Calculations on the cadmium thallium chloride CdTl2Cl2 [No. 139] with r²SCAN yield a harmonic mean of the directional hole effective masses of 0.682 m₀.
Calculations on LuAlB2O6 [No. 148] with TM (remark: doubtful) yield a harmonic mean of the directional hole effective masses of 1.290 m₀.
With TASK, we obtain for Na2Li4AsSb [Pmm2] a harmonic mean of the directional hole effective masses of 0.458 m₀.
Calculations on BaCu2SiTe3Se [Cm] with r²SCAN yield a harmonic mean of the directional hole effective masses of 0.507 m₀.